First-principles data

We ran r2SCAN+rVV10 on a shorted FeCAP made of (001)-oriented Pca21 Hf0.5Zr0.5O2 and (100)-oriented, oxygen-terminated RuO2 electrodes (8 cation planes thick, ordered alloy, rutile RuO2 strained to fit the film, abrupt single-domain model, polarization counted from cubic fluorite, with 1 O added for each outermost cation at its top interface, polarized toward the top interface, planes counted from the interface that the polarization points away from) (remark: not checked against measurements) and found that its average Bader charge of the cations in cation plane 7 is 2.66 e and its average Bader charge of the cations in cation plane 8 is 2.64 e.
When (0001)-oriented wurtzite Al0.67Sc0.33N between short-circuited titanium-terminated TiN(111) electrodes (8 cation planes thick, ordered alloy with zigzag chains of the rarer cation, rock-salt TiN strained to fit the film, abrupt single-domain model, polarized from bottom to top, with one N vacancy in the layer of cation plane 5 from the bottom, one per 55 Å², neutral cell, planes counted from the interface that the polarization points away from) is calculated with r2SCAN+rVV10 (remark: not checked against measurements; the electrode is strained by up to 5.6%), the average Bader charge of the cations in cation plane 7 is 2.22 e and the average Bader charge of the cations in cation plane 8 is 1.70 e.
When a shorted capacitor of wurtzite Al0.67Sc0.33N (0001) between Mo(110) electrodes (8 cation planes thick, ordered alloy with zigzag chains of the rarer cation, bcc Mo strained to fit the film, single domain, with Ti in place of the metal of the electrode's first plane at its top interface, polarized toward the top interface, planes counted from the interface that the polarization points away from) is calculated with r2SCAN+rVV10 (remark: not checked against measurements; an interface reacted), the average Bader charge of the cations in cation plane 7 is 2.10 e and the average Bader charge of the cations in cation plane 8 is 1.38 e.
We ran r2SCAN+rVV10 on a shorted capacitor of polar (Pca21) Hf0.5Zr0.5O2 (001) between Ta-ended TaN(111) electrodes (8 cation planes thick, ordered alloy, rock-salt TaN strained to fit the film, abrupt single-domain model, polarization counted from cubic fluorite, with 1 O added for each outermost cation at its top interface, polarized toward the top interface, planes counted from the interface that the polarization points away from) (remark: not checked against measurements; an electrode reconstructed) and found that its average Bader charge of the cations in cation plane 7 is 2.65 e and its average Bader charge of the cations in cation plane 8 is 2.55 e.